CsKTcO4 [P21/m] was studied in r²SCAN, where its mean Cs Bader volume equals 37.1 Å3, its mean K Bader volume equals 20.1 Å3, its mean Tc Bader volume equals 12.2 Å3 and its mean O Bader volume equals 19.4 Å3.

Within r²SCAN, Ni9Ga2Al [P4/mmm] is found to have a mean Ni Bader volume of 11.7 Å3, a mean Ga Bader volume of 10.9 Å3 and a mean Al Bader volume of 5.0 Å3.

rhombohedral VTiO3 [R3c, No. 161] was studied in r2SCAN+U, where its mean Ti Bader volume equals 7.2 Å3, its mean V Bader volume equals 9.0 Å3 and its mean O Bader volume equals 12.0 Å3.

Within r²SCAN, monoclinic Zr5HfN4 [C2/m, No. 12] is found to have a mean Hf Bader volume of 11.0 Å3, a mean Zr Bader volume of 16.8 Å3 and a mean N Bader volume of 12.4 Å3.

Within r²SCAN, orthorhombic AlZn4Ag6 [Cmcm, No. 63] is found to have a mean Ag Bader volume of 18.7 Å3, a mean Zn Bader volume of 13.4 Å3 and a mean Al Bader volume of 11.2 Å3.

rhombohedral Lu2BaK7B15O30 [R32, No. 155] was studied in r²SCAN, where its mean K Bader volume equals 20.5 Å3, its mean Ba Bader volume equals 26.5 Å3, its mean Lu Bader volume equals 12.4 Å3, its mean B Bader volume equals 1.6 Å3 and its mean O Bader volume equals 17.1 Å3.

rhombohedral ZrSc3K3Te8 [R-3m, No. 166] was studied in r2SCAN+rVV10, where its mean K Bader volume equals 22.5 Å3, its mean Sc Bader volume equals 11.8 Å3, its mean Zr Bader volume equals 15.3 Å3 and its mean Te Bader volume equals 47.1 Å3.

tetragonal Pt6PdSc [P4/mmm, No. 123] was studied in r²SCAN, where its mean Sc Bader volume equals 8.9 Å3, its mean Pd Bader volume equals 13.8 Å3 and its mean Pt Bader volume equals 16.8 Å3.

Ti2MoC3 [Pnma] was studied in r²SCAN, where its mean Ti Bader volume equals 7.7 Å3, its mean Mo Bader volume equals 11.0 Å3 and its mean C Bader volume equals 11.5 Å3.

DyMo2SbO9 [C2/c] was studied in r²SCAN, where its mean Dy Bader volume equals 13.1 Å3, its mean Mo Bader volume equals 11.0 Å3, its mean Sb Bader volume equals 22.4 Å3 and its mean O Bader volume equals 16.0 Å3.

trigonal TaCu2F8 [P-3m1, No. 164] was studied in r2SCAN+U, where its mean Cu Bader volume equals 12.8 Å3, its mean Ta Bader volume equals 8.6 Å3 and its mean F Bader volume equals 13.9 Å3.

Within r²SCAN, tetragonal ZnAu2Pt [P4mm, No. 99] is found to have a mean Pt Bader volume of 17.6 Å3, a mean Au Bader volume of 17.8 Å3 and a mean Zn Bader volume of 10.4 Å3.